Computed values

At the DD-r2SCANH level, SrPbZn2O2S2 (P3m1, no. 156) (under uniaxial strain of -1.2% in the [11-20] direction) shows an onset of strong absorption (10 per μm) of 4.418 eV, a reflectance at 589 nm of 15.97 %, a refractive index at 589 nm of 2.331, an extinction coefficient at 589 nm of 0.000, a refractive index at 193 nm of 2.628 and an extinction coefficient at 193 nm of 0.994.

According to vdW-DF2, C6H4N2O4 (P2_1/c, no. 14) has an onset of strong absorption (10 per μm) of 2.425 eV, a reflectance at 589 nm of 17.68 %, a refractive index at 589 nm of 2.451, an extinction coefficient at 589 nm of 0.030, a refractive index at 193 nm of 0.875 and an extinction coefficient at 193 nm of 0.360.

At the HSE06 level, AgGaSO (P1, no. 1) (P1 site ordering, fraction of unlike pairs = 60%) (remark: doubtful: a label or description may not fit the structure that was computed) shows an onset of strong absorption (10 per μm) of 3.687 eV, a reflectance at 589 nm of 17.10 %, a refractive index at 589 nm of 2.410, an extinction coefficient at 589 nm of 0.001, a refractive index at 193 nm of 2.384 and an extinction coefficient at 193 nm of 1.135.

According to PBEsol, LiNbCoAl (F-43m) (-2.4% uniaxial strain along [110]) has an onset of strong absorption (10 per μm) of 1.225 eV, a reflectance at 589 nm of 67.37 %, a refractive index at 589 nm of 5.428, an extinction coefficient at 589 nm of 5.023, a refractive index at 193 nm of 1.746 and an extinction coefficient at 193 nm of 2.508.

At the PBEsol level, AgYS2O8 (C2/m, no. 12) shows an onset of strong absorption (10 per μm) of 5.787 eV, a reflectance at 589 nm of 6.951 %, a refractive index at 589 nm of 1.716, an extinction coefficient at 589 nm of 0.000, a refractive index at 193 nm of 2.194 and an extinction coefficient at 193 nm of 0.553.

In the lab, ZrSiO4 (zircon, I41/amd) at ambient pressure shows a refractive index of 1.93 (at 589 nm, single value listed). According to r2SCAN, reidite (zirconium orthosilicate) (I4_1/a, no. 88) (at p = 8 GPa) has an onset of strong absorption (10 per μm) of 5.064 eV, a reflectance at 589 nm of 12.11 %, a refractive index at 589 nm of 2.067, an extinction coefficient at 589 nm of 0.000, a refractive index at 193 nm of 2.674 and an extinction coefficient at 193 nm of 0.403.

At the r2SCAN level, K4NaLiB2P4 (Cm, no. 8) (at p = 3 GPa) shows an onset of strong absorption (10 per μm) of 2.634 eV, a reflectance at 589 nm of 21.29 %, a refractive index at 589 nm of 2.714, an extinction coefficient at 589 nm of 0.000, a refractive index at 193 nm of 1.835 and an extinction coefficient at 193 nm of 1.198.

According to MVS, PdGeS3 (C2/m, no. 12) has an onset of strong absorption (10 per μm) of 2.078 eV, a reflectance at 589 nm of 30.35 %, a refractive index at 589 nm of 3.369, an extinction coefficient at 589 nm of 0.508, a refractive index at 193 nm of 2.359 and an extinction coefficient at 193 nm of 1.411.

Experimentally, unstrained SiC (6H, P63mc) has a refractive index of 2.7. At the SCAN level, moissanite-6H (silicon carbide) ([1-100]–[11-20] shear strain: +0.75%) shows an onset of strong absorption (10 per μm) of 5.046 eV, a reflectance at 589 nm of 20.48 %, a refractive index at 589 nm of 2.653, an extinction coefficient at 589 nm of 0.000, a refractive index at 193 nm of 3.967 and an extinction coefficient at 193 nm of 1.234.

At the PBEsol level, InSnO3 (P-31m, no. 162) shows an onset of strong absorption (10 per μm) of 2.634 eV, a reflectance at 589 nm of 16.76 %, a refractive index at 589 nm of 2.347, an extinction coefficient at 589 nm of 0.274, a refractive index at 193 nm of 1.801 and an extinction coefficient at 193 nm of 0.848.

At the rev-vdW-DF2 level, MgSnSSe (P6_3mc, no. 186) shows an onset of strong absorption (10 per μm) of 2.197 eV, a reflectance at 589 nm of 33.23 %, a refractive index at 589 nm of 3.694, an extinction coefficient at 589 nm of 0.309, a refractive index at 193 nm of 1.638 and an extinction coefficient at 193 nm of 1.711.

At the revTPSS level, AuCuBi2O2S2 (P-4m2, no. 115) (lattice parameters set to AgCuBi2O2S2 values) shows an onset of strong absorption (10 per μm) of 1.417 eV, a reflectance at 589 nm of 34.40 %, a refractive index at 589 nm of 3.450, an extinction coefficient at 589 nm of 1.110, a refractive index at 193 nm of 2.013 and an extinction coefficient at 193 nm of 2.440.

At the r2SCAN+D3(BJ) level, As4Se2S3 (C2/c, no. 15) shows an onset of strong absorption (10 per μm) of 1.764 eV, a reflectance at 589 nm of 35.01 %, a refractive index at 589 nm of 3.663, a refractive index at 193 nm of 1.937 and an extinction coefficient at 193 nm of 1.772.

According to SCAN, Cu2InAlSe4 (Fmm2, no. 42) has an onset of strong absorption (10 per μm) of 1.779 eV, a reflectance at 589 nm of 25.82 %, a refractive index at 589 nm of 2.918, an extinction coefficient at 589 nm of 0.621, a refractive index at 193 nm of 2.395 and an extinction coefficient at 193 nm of 1.906.

According to HSE06, SrVSbO6 (P1, no. 1) has an onset of strong absorption (10 per μm) of 3.888 eV, a reflectance at 589 nm of 12.48 %, a refractive index at 589 nm of 2.092, an extinction coefficient at 589 nm of 0.000, a refractive index at 193 nm of 2.150 and an extinction coefficient at 193 nm of 0.959.

According to r2SCAN, SrBiO3 (P21/c) (+3% biaxial strain in the (010) plane) has an onset of strong absorption (10 per μm) of 1.369 eV, a reflectance at 589 nm of 10.74 %, a refractive index at 589 nm of 1.777, an extinction coefficient at 589 nm of 0.501, a refractive index at 193 nm of 1.937 and an extinction coefficient at 193 nm of 1.416.